DFT results

r2SCAN+rVV10 run on C18H10S2 in P21/c finished: Vzz(S) = -18.7 ×10²¹ V/m², asymmetry parameter η of the S EFG tensor = 0.99, unsigned quadrupole coupling constant (QCC) of S = 31.4 MHz, highest-frequency S NQR line = 18.1 MHz
r2SCAN run on Sc4PTe3 in Cmmm finished: 5p-projected electron count per Te site in the occupied bands = 4.7, centre of gravity of the occupied Te 5p states with respect to the Fermi energy = -4.13 eV
r2SCAN+U+rVV10 run on TlMn3Br8 in R-3m finished: DOS(EF) (with SOC) = 0.26 per eV per atom
r2SCAN run on agricolaite (K4UO2(CO3)3) finished: hole effective mass along a direction 9° from [10−1] = 45 m_e
r2SCAN+U run on Na3Cu(AsO4)(CO3) in P21/m finished: average partial charge on sodium by Bader partitioning = 0.89 e, average partial charge on copper by Bader partitioning = 1.27 e, average partial charge on carbon by Bader partitioning = 2.34 e, average partial charge on arsenic by Bader partitioning = 2.79 e, average partial charge on oxygen by Bader partitioning = -1.30 e
r2SCAN run on TaMnFeGa in F-43m finished: bare plasma frequency ωpl = 3.10 eV, rms band velocity at the Fermi level = 4.29 ×10⁵ m/s, ρλ = 23.9 ×10⁻¹⁶ Ω m², degree of spin polarization of the current = 85 %
r2SCAN run on MgPtGa6 in C2/m finished: ε2 at 3 eV excluding the intraband (Drude) term = 15, ε2 at 5 eV excluding the intraband (Drude) term = 4.4
r2SCAN run on MnPaTeS2 in P21/m finished: electron effective mass along the b axis = 5.1 m_e, electron effective mass along the c axis = 21 m_e